Calculated properties

wurtzite aluminum nitride (P63mc), point defect C_{Al}, charge +2, spin 1/2, about Cs symmetry, nucleus: Al with 4 N at 1.89 to 1.90 Å, 4.61 Å from the atom with the most spin, mean of 2 alike by hybrid DFT (HSE06) (remark: the isotropic part lacks core polarization) → principal ²⁷Al hyperfine value (smallest in size) 3.34 MHz, principal ²⁷Al hyperfine value (middle in size) 3.36 MHz, principal ²⁷Al hyperfine value (largest in size) 6.83 MHz